DFT results

silicon(IV) selenide (SiSe₂) in I4̄2d, #122
functional: r2SCAN0
calculated E_gap: 3.96 eV
lab value: SiSe2 (phase not stated): band gap = 2.4 eV

HfNbTe₄, two-dimensional structure
functional: PBEsol
E_vac − EF: 4.56 eV

Mg₄Se₃S in Pm3̄m, #221, shear strain of +2.4% between the [001] and [110] directions
functional: GW (G0W0 from PBE)
calculated E_gap: 2.86 eV

K₃Ta₂NbO₉ in P4/mmm, #123, shear strain of +6.75% between the [100] and [001] directions
functional: r2SCAN
elastic strain energy: 19.18 meV/atom
tangential stress: 7.189 GPa

SnBiSbTe4, sheet
functional: PBE0@PBE
calculated Eg^dir: 1.554 eV

Ag₃Cu₃Sn₂ in Pm, #6
functional: PBEsol
electronic density of states near the Fermi level (within about 0.2 eV): 0.236 states/eV per atom

Y₂SSe₂ in P6̄m2, #187
functional: PET-OMat-S (machine-learned potential)
ΔEf: -1.73 eV per atom

Sn₂GeSi₅ in Cmm2, #35
functional: LDA
remark: doubtful: it includes the strain energy of another functional's geometry
ΔEf: 0.10 eV per atom

GaAlNAs in Pmm2, +1.5% biaxial strain in the (001) plane
functional: PBE
electronic density of states near the Fermi level (within about 0.2 eV): 0.140 states/eV per atom
elastic strain energy: 2.531 meV/atom
average in-plane stress (σxx + σyy)/2 (tensile > 0): 1.780 GPa

CdSnSe₂ in P4/nmm, #129
functional: rSCAN
remark: doubtful: it includes the strain energy of another functional's geometry
ΔEf: -0.33 eV per atom

wurtzite mercuric selenide
functional: PBE
lowest zone-center optical phonon frequency (negative if imaginary): 22.35 cm-1

CuZnSe₂ in R3m, #160, (0001) biaxial strain, ε = -2%
functional: r2SCAN
strain perpendicular to the (0001) plane: 1.726 %

BiAlPAs in Pmm2, #25, under 2 GPa
functional: PBEsol
remark: doubtful
electronic density of states near the Fermi level (within about 0.2 eV): 0.196 states/eV per atom

VReSe₄ in P6̄m2, #187
functional: PBE+D3(BJ)
calculated density: 8.055 g/cm^3
mean nearest-neighbour (NN) spacing: 2.495 Å
a-axis lattice constant: 3.296 Å
lattice parameter c: 12.12 Å
mean distance between the vanadium site and the 6 closest atoms: 2.471 Å

InGa₇Se₈ in P3m1, #156, (0001) biaxial strain, ε = -3%
functional: PBE+D3(BJ)
a-axis lattice constant: 3.693 Å
lattice parameter c: 32.52 Å
calculated density: 5.338 g/cm^3
mean nearest-neighbour (NN) spacing: 2.468 Å
smallest first-neighbour distance of selenium: 2.453 Å
maximum first-shell bond length around selenium: 2.594 Å

Pb2ZrTiO6 in R3m
functional: LDA
remark: doubtful: it includes the strain energy of another functional's geometry
energy relative to the Amm2 phase: -6.96 meV/atom

WMoTe₄ in P6̄m2, #187, +1.6% (0001) biaxial strain, out-of-plane dimension fixed
functional: LDA
elastic strain energy: 6.021 meV/atom
average in-plane stress (σxx + σyy)/2 (tensile > 0): 2.663 GPa

cubic CsPbBr3 in Pm-3m
functional: GW (G0W0 from LDA)
calculated E_gap: 2.62 eV

D022 titanium trialuminide, [110] axis strained by -2.4%, remaining dimensions unchanged
functional: PET-OMat-S (machine-learned potential)
remark: without LO-TO splitting
highest-frequency Γ mode without LO–TO splitting: 380 cm-1

Zn3SiO5 in P4/nmm, +1% biaxial strain in the (001) plane, other dimensions held
functional: PBE0@PBE
calculated Eg^dir: 4.071 eV

Zn₆B₂C₃O₃ in Pmm2, #25
functional: MACE-MPA-0 (machine-learned potential)
remark: without LO-TO splitting
highest-frequency Γ mode without LO–TO splitting: 1518 cm-1

zinc tin trioxide (ZnSnO₃) in R32, #155
functional: SevenNet-l3i5 (machine-learned potential)
isotropic shear modulus μ (Hill approximation): 48.57 GPa
isotropic Young's modulus in the Voigt–Reuss–Hill (VRH) scheme: 131.6 GPa
elastic modulus C11: 241.8 GPa
elastic modulus C12: 136.7 GPa
elastic modulus C13: 95.24 GPa
elastic modulus C33: 227.7 GPa

LaLuAl₂O₆ in I4̄2m, #121, lattice fixed to that of LaBiAl₂O₆
functional: r2SCAN
mean nearest-neighbour (NN) spacing: 2.016 Å
mean distance between the lutetium site and the 12 closest atoms: 2.678 Å

Lu₂GaAlO₆ in R3, #146, lattice fixed to that of In₂GaAlO₆
functional: PBE
calculated E_gap: 4.05 eV

Zn₇SeSTe₅ in Cm, #8
functional: r2SCAN
atomic volume: 26.2 Å^3/atom

RbCl in Pm-3m, -1.2% biaxial strain in the (110) plane
functional: GW (G0W0 from PBEsol)
calculated E_gap: 7.70 eV
lab value: unstrained RbCl (Fm-3m): band gap = 8.3 eV

Ni-diopside (CaNiSi₂O₆)
functional: HSEsol
maximum local spin moment: 1.746 Bohr magnetons

AgLaNb₂O₇ in I4̄m2, #119, under 10 GPa
functional: B3LYP
calculated Eg^dir: 1.998 eV

Sn₂FeNbO₆ in P4/mmm, #123
functional: PBEsol
atomic volume: 12.1 Å^3/atom

WC-type niobium mononitride
functional: PBEsol
electronic density of states near the Fermi level (within about 0.2 eV): 0.124 states/eV per atom
energy relative to the P63/mmc (form 1) phase: -185.6 meV/atom

ScBiTi₂O₆ in R3, #146
functional: PBEsol
remark: doubtful: it includes the strain energy of another functional's geometry
ΔEf: -2.64 eV per atom

Ni₃Ag₃Sn₂ in Pmm2, #25, -0.8% uniaxial strain parallel to [001]
functional: PBE
electronic density of states near the Fermi level (within about 0.2 eV): 0.619 states/eV per atom
elastic strain energy: 0.197 meV/atom
uniaxial stress (+ tensile, − compressive): -0.296 GPa